Simulation summary

[HSE06] orthorhombic Sc2GaP [Cmcm], +0.5% biaxial strain in the (001) plane: calculated band gap Eg = 0.0 eV
[PBEsol] La2LuScO6 [P21/c]: V/N = 14 Å3/atom
[MACE-MPA-0 (machine-learned potential)] Pd5SiAs [P4/mmm]: heat of formation = -0.4 eV per atom
[HSE06] double perovskite barium magnesium tungstate: calculated band gap Eg = 4.3 eV